{"formula": "ZnHgSnGeP4", "sg": "I-4", "xc": "SCAN", "remark": "doubtful: it includes the strain energy of another functional's geometry", "ΔH_mix relative to Hg2SnGeP4 (I-4) and Zn2SnGeP4 (I-4) [meV per atom]": -4.447}
{"formula": "SnGe", "sg": "F-43m", "case": "pressure: 1 GPa", "xc": "TM", "average DOS within approximately ±0.2 eV of the Fermi level [states/eV per atom]": 0.018}